AlN(0001) with its top Al layer fully capped by OH and H2O in a 3:1 ratio by PBEsol ΔSCF on r2SCAN+rVV10 geometries (remark: its lab check passed, but had no case like this; the slab has an unscreened polarization field; the surface is metastable, as it has a lower form; its calibration, in a metal, may not carry over) → Al 2p3/2 core-level binding energy of an interior atom about 5 Å below the surface (relative to vacuum, calibrated against one experimental peak) 78.33 eV